DFT results

We ran DFT (LDA) on TiGe2 [P6222] and found that its density of states within about 0.2 eV of the Fermi energy is 0.441 states/eV per atom. We ran PET-MAD-S 1.6+D3(BJ) (machine-learned potential) on In4AlGaP2As4 [Cm, no. 8] ((001) plane strained biaxially by +1.5%, remaining dimensions unchanged) (remark: without LO-TO splitting) and found that its highest phonon wavenumber at q = 0 (without LO–TO splitting) is 348 cm⁻¹. When W4V2CN5 [P3m1, no. 156] is calculated with DFT-HSE06 (remark: doubtful: it includes the strain energy of another functional's geometry), the heat of formation is -0.35 eV/atom. We ran DFT-PBEsol on MgHgSn2P4 [I-4, no. 82] (remark: without LO-TO splitting) and found that its highest phonon wavenumber at q = 0 (without LO–TO splitting) is 362 cm⁻¹. When PbBi2S4 [R-3m] (on the lattice of CaBi2S4) is calculated with rVV10, the computed minimum direct energy gap is 0.545 eV. We ran DFT-r2SCAN on ordered Sc0.25Al0.75N [P3m1, no. 156] ((0001)-plane biaxial strain: -1%) and found that its relative change in the (0001) interplanar spacing is 0.711 %. When MgCd2Zn2Se5 [R3m, no. 160] is calculated with PET-MAD-S 1.6 (machine-learned potential), the c44 is 16.67 GPa, the νH is 0.330, the longitudinal sound speed in the polycrystalline material is 3.973 km s⁻¹, the transverse elastic wave velocity in the polycrystal is 2.002 km s⁻¹ and the Debye temperature ΘD from the average sound velocity is 226.2 K. When Sn2PbTe3 [P6322, no. 182] is calculated with DFT-r2SCAN, the heat of formation is -0.29 eV/atom. We ran PET-OMAD-S+D3(BJ) (machine-learned potential) on TaS2H [R3m] and found that its heat of formation is -1.01 eV/atom. When RbK2InCl4 [P2/m, no. 10] is calculated with DFT-r2SCAN, the electron effective mass m* is 0.70 mₑ. When InBiS2 [C2/m, no. 12] is calculated with DFT-PBEsol, the shortest S–neighbor distance in the first coordination shell is 2.581 angstrom and the longest center-to-vertex distance in the S coordination polyhedron is 2.775 angstrom. When BaO [F-43m] is calculated with PET-OMAD-S (machine-learned potential), the GH is 3.01 GPa, the E_VRH is 8.85 GPa, the relative energy (rocksalt phase = 0) is 63.76 meV/atom, the νH is 0.470, the longitudinal sound speed in the polycrystalline material is 3.303 km s⁻¹ and the transverse elastic wave velocity in the polycrystal is 0.779 km s⁻¹. In the lab, BaO (rock salt, Fm-3m) shows a shear modulus of 36.79 GPa (296 K, adiabatic, Hill average of single-crystal constants, ultrasonic pulse), a Poisson's ratio of 0.287 (296 K, adiabatic, Hill average of single-crystal constants, ultrasonic pulse), a longitudinal speed of sound of 4.489 km/s (280 K, adiabatic, Hill average of single-crystal constants, ultrasonic pulse) and a transverse speed of sound of 2.476 km/s (296 K, adiabatic, Hill average of single-crystal constants, ultrasonic pulse).